Simulation summary

the gas-phase ion-pair formation e⁻ + HfCl4(thf) → HfCl4⁻ + THF⁺ + e⁻, thf: tetrahydrofuran by PBE0-D3(BJ)//ωB97X-D3(BJ) (remark: not checked against measurements) => thermochemical threshold energy at 0 K 8.83 eV